wurtzite CdS, (11-20) slab, slab thickness = 4.1 Å by DFT-PBE -> ionization potential 6.1 eV [measured: CdS (P63mc): ionisation energy = 7.21 eV]
rhombohedral gallium aluminum oxide GaAlO3 (space group R-3, rhombohedral), (0001) slab, slab thickness = 17.7 Å by HSE06@PBE -> ionization potential 7.9 eV